DFT results

Formula & System & Theory & Remark & Result \\
\hline
amorphous mixed oxide of indium, gallium and zinc in the atomic proportions 2:3:1 & H atom (neighbours Ga at 1.65 Å (which has 3 O), In at 1.95 Å (5 O); nearest O at 2.58 and 2.62 Å) at an O vacancy with one H 3.0 Å away (charge 0; as H on metal; the missing O was bonded to 2 In, 1 Ga and 1 Zn; the metals nearest to the vacant site are In at 1.9 Å, In at 2.0 Å, In at 2.6 Å, In at 2.9 Å and In at 3.4 Å) & HSE06 on r²SCAN geometries & a learned potential made the glass; the structure isn't a minimum in HSE06; this form is never the stable one in HSE06 & s-orbital spin population in the atom's PAW sphere 0.003 electrons \\
a-InGaZnO₄ cooled at a rate of 270 × 10¹² K/s & In atom (neighbours O at 2.07, 2.16, 2.18, 2.33 and 2.34 Å; H at 1.88 Å; nearest metal Ga at 2.96 Å; 1.88 Å from the defect) at an O vacancy holding one H (charge 0; as H on metal; the missing O was bonded to 2 In and 1 Ga; nearest metals In at 2.0 Å, In at 2.1 Å, Ga at 2.2 Å, Ga at 3.4 Å and In at 3.5 Å) & DFT (r2SCAN) & a learned potential made the glass; the structure isn't a minimum in HSE06; this form is never the stable one in HSE06 & s-orbital spin population in the atom's PAW sphere 0.027 electrons; on-site p spin magnetisation within the PAW radius 0.035 electrons; d-projected spin population within the atomic PAW sphere 0.010 electrons \\
amorphous mixed oxide of indium, gallium and zinc in the atomic proportions 1:1:4 & Zn atom (neighbours O at 1.92, 1.95, 1.99 and 2.12 Å; nearest metal Ga at 2.87 Å; 2.28 Å from the defect) at an O vacancy with one H 2.2 Å away (charge 0; as H on metal; the missing O was bonded to 4 Zn; the metals nearest to the vacant site are Zn at 1.5 Å, Zn at 2.3 Å, Zn at 2.9 Å, Zn at 3.1 Å and Zn at 3.2 Å) & LAK on r²SCAN geometries & a learned potential made the glass; it may ionize in a larger cell; this form is never the stable one in HSE06 & s-orbital spin population in the atom's PAW sphere 0.002 electrons; on-site p spin magnetisation within the PAW radius 0.003 electrons; d-projected spin population within the atomic PAW sphere 0.008 electrons \\
amorphous In-Ga-Zn oxide (In:Ga:Zn = 1:3:6) & H atom (neighbours Zn at 1.59 Å (which has 3 O), Zn at 1.73 Å (4 O), Ga at 2.13 Å (3 O); nearest O at 2.43 and 2.59 Å) at an O vacancy with one H 2.3 Å away (charge 0; as H on metal; the missing O was bonded to 1 Ga and 2 Zn; the metals nearest to the vacant site are Ga at 1.7 Å, Zn at 1.8 Å, Zn at 2.2 Å, Zn at 2.6 Å and Ga at 3.2 Å) & LAK on r²SCAN geometries & a learned potential made the glass; this form is never the stable one in HSE06 & s-orbital spin population in the atom's PAW sphere 0.051 electrons \\
amorphous mixed oxide of indium, gallium and zinc in the atomic proportions 1:2:1 & Ga atom (neighbours O at 1.88, 1.95, 1.99, 2.01 and 2.04 Å; nearest metal Ga at 2.96 Å; 1.82 Å from the defect) at an O vacancy (charge +1; the missing O was bonded to 3 Ga; nearest metals Ga at 1.8 Å, Ga at 1.9 Å, Ga at 2.2 Å, Zn at 2.8 Å and Ga at 3.5 Å) & DFT (r2SCAN) & a learned potential made the glass; this form is never the stable one in HSE06 & s-orbital spin population in the atom's PAW sphere 0.005 electrons; on-site p spin magnetisation within the PAW radius 0.012 electrons; d-projected spin population within the atomic PAW sphere 0.011 electrons \\
non-crystalline In-Ga oxide of metal composition In:Ga = 1:5 & H atom (neighbours Ga at 1.61 Å (which has 3 O), In at 2.33 Å (4 O); nearest O at 2.37 and 2.56 Å) at an O vacancy with one H 2.8 Å away (charge 0; as H on metal; the missing O was bonded to 1 In and 2 Ga; the metals nearest to the vacant site are Ga at 2.1 Å, In at 2.2 Å, Ga at 2.6 Å, In at 2.8 Å and Ga at 3.2 Å) & DFT (r2SCAN) & a learned potential made the glass; this form is never the stable one in HSE06 & s-orbital spin population in the atom's PAW sphere 0.007 electrons \\
non-crystalline Ga-Zn oxide of metal composition Ga:Zn = 5:1 & H atom (neighbours Ga at 1.68 Å (which has 4 O), Zn at 1.76 Å (4 O); nearest O at 2.43 and 2.51 Å) at an O vacancy with one H 2.3 Å away (charge 0; as H on metal; the missing O was bonded to 3 Ga; the metals nearest to the vacant site are Ga at 1.8 Å, Ga at 2.0 Å, Ga at 2.2 Å, Ga at 3.1 Å and Zn at 3.4 Å) & HSE06 on r²SCAN geometries & a learned potential made the glass; this form is never the stable one in HSE06 & s-orbital spin population in the atom's PAW sphere 0.011 electrons \\
amorphous mixed oxide of indium, gallium and zinc in the atomic proportions 3:1:2 & O atom (neighbours Zn at 1.98 Å (which has 4 O), Zn at 2.08 Å (4 O), In at 2.14 Å (3 O), In at 2.21 Å (6 O); 3.0 Å from the defect) at an O vacancy holding one H (charge 0; as H on metal; the missing O was bonded to 2 In and 1 Ga; nearest metals Ga at 1.8 Å, In at 2.4 Å, In at 2.5 Å, Ga at 3.1 Å and Zn at 3.2 Å) & DFT (r2SCAN) & a learned potential made the glass; it may ionize in a larger cell; this form is never the stable one in HSE06 & s-orbital spin population in the atom's PAW sphere 0.004 electrons; on-site p spin magnetisation within the PAW radius 0.043 electrons \\
non-crystalline Ga-Zn oxide of metal composition Ga:Zn = 1:1 & Zn atom (neighbours O at 1.90, 1.99, 2.01 and 2.07 Å; nearest metal Zn at 2.81 Å; 4.48 Å from the defect) at an O vacancy holding one H (charge 0; as H on metal; the missing O was bonded to 2 Ga and 1 Zn; nearest metals Ga at 1.8 Å, Ga at 1.8 Å, Ga at 3.5 Å, Zn at 3.6 Å and Zn at 3.6 Å) & LAK on r²SCAN geometries & a learned potential made the glass; this form is never the stable one in HSE06 & s-orbital spin population in the atom's PAW sphere 0.003 electrons; on-site p spin magnetisation within the PAW radius 0.002 electrons; d-projected spin population within the atomic PAW sphere 0.001 electrons \\
amorphous mixed oxide of indium, gallium and zinc in the atomic proportions 4:2:3 & Zn atom (neighbours O at 1.88, 1.90, 2.14 and 2.16 Å; nearest metal Ga at 2.85 Å; 5.14 Å from the defect) at an O vacancy holding one H (charge 0; as H on metal; the missing O was bonded to 3 In; nearest metals In at 2.1 Å, In at 2.2 Å, In at 2.3 Å, Ga at 3.0 Å and Zn at 3.4 Å) & DFT (r2SCAN) & a learned potential made the glass; it may ionize in a larger cell; this form is never the stable one in HSE06 & s-orbital spin population in the atom's PAW sphere 0.003 electrons; on-site p spin magnetisation within the PAW radius 0.002 electrons; d-projected spin population within the atomic PAW sphere 0.004 electrons \\
a-Ga₂O₃ & O atom (neighbours Ga at 1.82 Å (which has 4 O), Ga at 1.85 Å (3 O), Ga at 2.18 Å (5 O); 2.17 Å from the defect) at an O vacancy with one H 3.4 Å away (charge 0; as H on metal; the missing O was bonded to 3 Ga; the metals nearest to the vacant site are Ga at 2.2 Å, Ga at 2.4 Å, Ga at 2.6 Å, Ga at 3.1 Å and Ga at 3.3 Å) & HSE06 on r²SCAN geometries & a learned potential made the glass; this form is never the stable one in HSE06 & s-orbital spin population in the atom's PAW sphere 0.006 electrons; on-site p spin magnetisation within the PAW radius 0.048 electrons \\
non-crystalline Ga-Zn oxide of metal composition Ga:Zn = 2:1 & Ga atom (neighbours O at 1.84, 1.84, 1.84 and 1.92 Å; nearest metal Ga at 3.03 Å; 4.82 Å from the defect) at an O vacancy (charge +1; the missing O was bonded to 2 Ga and 1 Zn; nearest metals Ga at 1.7 Å, Ga at 1.8 Å, Zn at 2.1 Å, Zn at 3.1 Å and Ga at 3.3 Å) & HSE06 on r²SCAN geometries & a learned potential made the glass; this form is never the stable one in HSE06 & s-orbital spin population in the atom's PAW sphere 0.004 electrons; on-site p spin magnetisation within the PAW radius 0.002 electrons; d-projected spin population within the atomic PAW sphere 0.001 electrons \\
non-crystalline In-Zn oxide of metal composition In:Zn = 2:1 & Zn atom (neighbours O at 1.94, 2.02, 2.06 and 2.10 Å; nearest metal Zn at 2.93 Å; 4.0 Å from the defect) at an O vacancy holding one H (charge 0; as H on metal; the missing O was bonded to 2 In and 2 Zn; nearest metals Zn at 1.8 Å, Zn at 2.1 Å, In at 2.5 Å, In at 2.8 Å and In at 3.1 Å) & HSE06 on r²SCAN geometries & a learned potential made the glass; it may ionize in a larger cell; this form is never the stable one in HSE06 & s-orbital spin population in the atom's PAW sphere 0.008 electrons; on-site p spin magnetisation within the PAW radius 0.014 electrons; d-projected spin population within the atomic PAW sphere 0.009 electrons \\
amorphous mixed oxide of indium, gallium and zinc in the atomic proportions 3:2:1 & In atom (neighbours O at 2.12, 2.13, 2.15, 2.19, 2.36 and 2.53 Å; nearest metal In at 3.02 Å; 4.49 Å from the defect) at an O vacancy with one H 3.1 Å away (charge 0; as H on metal; the missing O was bonded to 2 In and 2 Ga; the metals nearest to the vacant site are Zn at 2.2 Å, In at 2.2 Å, In at 2.3 Å, In at 2.5 Å and Ga at 3.6 Å) & DFT (r2SCAN) & a learned potential made the glass; it may ionize in a larger cell; this form is never the stable one in HSE06 & s-orbital spin population in the atom's PAW sphere 0.006 electrons; on-site p spin magnetisation within the PAW radius 0.001 electrons; d-projected spin population within the atomic PAW sphere 0.000 electrons \\
non-crystalline In-Ga oxide of metal composition In:Ga = 1:2 & Ga atom (neighbours O at 1.81, 1.88 and 2.11 Å; H at 1.63 Å; nearest metal Ga at 2.63 Å; 1.62 Å from the defect) at an O vacancy holding one H (charge 0; as H on metal; the missing O was bonded to 3 Ga; nearest metals Ga at 1.6 Å, Ga at 1.9 Å, Ga at 2.3 Å, In at 3.3 Å and In at 3.7 Å) & LAK on r²SCAN geometries & a learned potential made the glass; it may ionize in a larger cell; this form is never the stable one in HSE06 & s-orbital spin population in the atom's PAW sphere 0.013 electrons; on-site p spin magnetisation within the PAW radius 0.038 electrons; d-projected spin population within the atomic PAW sphere 0.017 electrons \\
amorphous mixed oxide of indium, gallium and zinc in the atomic proportions 2:1:1 & In atom (neighbours O at 2.05, 2.09, 2.12, 2.19 and 2.34 Å; nearest metal Ga at 2.95 Å; 2.66 Å from the defect) at an O vacancy (charge +1; the missing O was bonded to 2 In, 1 Ga and 1 Zn; nearest metals Ga at 2.2 Å, Zn at 2.2 Å, In at 2.4 Å, In at 2.7 Å and In at 3.2 Å) & HSE06 on r²SCAN geometries & a learned potential made the glass; this form is never the stable one in HSE06 & s-orbital spin population in the atom's PAW sphere 0.011 electrons; on-site p spin magnetisation within the PAW radius 0.007 electrons; d-projected spin population within the atomic PAW sphere 0.006 electrons \\